Computed values

1. single Ta atom on free-standing monolayer 1H-WS2 with one S of the top layer substituted by O, at the first-order saddle point of the penetration path: r²SCAN+rVV10 shortest Ta-W distance 2.53 Å, deformation energy of the sheet 8.52 eV